Computed values

At the one-shot HSE06 on r2SCAN+rVV10 orbitals and geometries level, a free-standing (001) film of 6 cation layers cut from polar orthorhombic (Pca21) HfO2 (polar axis c, 1×2 cell, with 2 × (OH⁻ added on the positive face and H⁺ added on the negative face), doped with 2 Sc for Hf and 1 O vacancy per 52 Å² cell, dopants in the outermost cation layer at the polarization's negative face) (remark: the same calculation in r2SCAN+rVV10 missed its lab check) shows a segregation energy from the film's middle (negative if favorable) of -0.266 eV per Sc.